Calculated properties

compound; symmetry; system; theory; remark; result
AgRbCsSb; Ama2; (001) biaxial strain, ε = +3%; r2SCAN; -; "total energy per atom referenced to zero strain 7.754 meV per atom; mean biaxial stress (tension positive) 0.975 GPa"
MgTl2SiTe4; I-42m; +3% uniaxial strain along [100], other dimensions held; AM05; -; "total energy per atom referenced to zero strain 2.492 meV per atom; uniaxial tensile stress (negative in compression) 0.834 GPa"
CaF2; Fm-3m; -0.75% uniaxial strain along [110]; r2SCAN; -; "total energy per atom referenced to zero strain 0.246 meV per atom; uniaxial tensile stress (negative in compression) -0.781 GPa"
AlGa2InAs4; Pmm2; (100) biaxial strain, ε = +2.4%; SevenNet-0 (machine-learned potential); -; "total energy per atom referenced to zero strain 8.706 meV per atom; mean biaxial stress (tension positive) 2.277 GPa"
In3Ga2As5; R3m; +3% biaxial strain in the (0001) plane; N12; -; "total energy per atom referenced to zero strain 16.57 meV per atom; mean biaxial stress (tension positive) 3.359 GPa"
GeAs2Te4; R-3m; ε_[1-100] = -1.2%, uniaxial; r2SCAN+rVV10; -; "total energy per atom referenced to zero strain 1.012 meV per atom; uniaxial tensile stress (negative in compression) -0.964 GPa"
β-V2O5; P2_1/m; under uniaxial strain of +2.4% in the [100] direction, other dimensions fixed; LDA; -; "total energy per atom referenced to zero strain 3.606 meV per atom; uniaxial tensile stress (negative in compression) 4.874 GPa"
RhAgRb2H6; P-3m1; (0001) biaxial strain, ε = -4.5%; LDA; -; "total energy per atom referenced to zero strain 11.47 meV per atom; mean biaxial stress (tension positive) -2.929 GPa"
BaSrPb4Te6; C2/m; -1.2% uniaxial strain along [010]; PET-OMAD-S (machine-learned potential); -; "total energy per atom referenced to zero strain 0.566 meV per atom; uniaxial tensile stress (negative in compression) -0.417 GPa"
ZnInScSe3; Cmcm; (010) biaxial strain, ε = -1%; r2SCAN; -; "total energy per atom referenced to zero strain 1.390 meV per atom; mean biaxial stress (tension positive) -0.903 GPa"
Hg4SiGe3Te4; P3m1; -2.25% biaxial strain in the (0001) plane, other dimensions held; PBEsol; doubtful; total energy per atom referenced to zero strain 8.041 meV per atom
KIF2; P6_3/mmc; +3% (10-10) biaxial strain, out-of-plane dimension fixed; WC; -; "total energy per atom referenced to zero strain 6.235 meV per atom; mean biaxial stress (tension positive) 1.170 GPa"
chalcopyrite AlCuS2; I-42d; (110) biaxial strain, ε = -3%; PET-OMAD-S (machine-learned potential); -; "total energy per atom referenced to zero strain 15.11 meV per atom; mean biaxial stress (tension positive) -4.481 GPa"
TaRbF6; Fm-3m; under uniaxial strain of +2% in the [001] direction, other dimensions fixed; PBEsol; -; "total energy per atom referenced to zero strain 0.931 meV per atom; uniaxial tensile stress (negative in compression) 0.527 GPa"
ScSnIO6; P312; +2.4% biaxial strain in the (0001) plane, other dimensions held; r2SCAN; -; "total energy per atom referenced to zero strain 14.92 meV per atom; mean biaxial stress (tension positive) 6.700 GPa"
w-BN; P63mc; +0.5% biaxial strain in the (11-20) plane; r2SCAN+D3(BJ); -; "total energy per atom referenced to zero strain 0.858 meV per atom; mean biaxial stress (tension positive) 5.255 GPa"
Pt6CdAg3; Pm; +2.25% biaxial strain in the (010) plane; r2SCAN; doubtful; total energy per atom referenced to zero strain 15.73 meV per atom
La2MgGeO6; R-3; under uniaxial strain of +3% in the [11-20] direction, other dimensions fixed; PET-OMAD-S (machine-learned potential); -; "total energy per atom referenced to zero strain 6.591 meV per atom; uniaxial tensile stress (negative in compression) 5.929 GPa"
1T-HfSe2; P-3m1; +1.6% uniaxial strain along [1-100], other dimensions held; LDA; -; "total energy per atom referenced to zero strain 1.858 meV per atom; uniaxial tensile stress (negative in compression) 1.985 GPa"
AlGaTeS; P3m1; (0001) biaxial strain, ε = -1.6%; PET-OMAD-S+D3(BJ) (machine-learned potential); -; "total energy per atom referenced to zero strain 3.954 meV per atom; mean biaxial stress (tension positive) -1.732 GPa"
Tl2MgSiSe4; I-42m; +2% (001) biaxial strain, out-of-plane dimension fixed; LDA; -; "total energy per atom referenced to zero strain 4.405 meV per atom; mean biaxial stress (tension positive) 1.395 GPa"
MgPd5; Cmmm; +2.4% biaxial strain in the (001) plane, other dimensions held; EAM (force field); -; "total energy per atom referenced to zero strain 15.21 meV per atom; mean biaxial stress (tension positive) 6.014 GPa"
Ir4P4Te3S; R3; (0001) biaxial strain, ε = +3%; MACE-MPA-0 (machine-learned potential); -; "total energy per atom referenced to zero strain 26.53 meV per atom; mean biaxial stress (tension positive) 7.250 GPa"
SiO2; P6322; +2.4% uniaxial strain along [0001], other dimensions held; PBEsol; -; "total energy per atom referenced to zero strain 6.607 meV per atom; uniaxial tensile stress (negative in compression) 5.530 GPa"